We ran DD-PBE0 on HSE06 geometries on an indium–vacancy defect pair (In_Zn–V_Zn) in zinc monoxide (ZnO) (charge 0, spin 1/2, about C1 symmetry, nucleus: Zn with 4 O at 1.92 to 2.01 Å, 2.01 Å from the atom with the most spin) and found that its quadrupole coupling eQVzz/h of ⁶⁷Zn is 17.0 MHz and its net spin on the atom (in its Voronoi cell) is 0.008 electrons.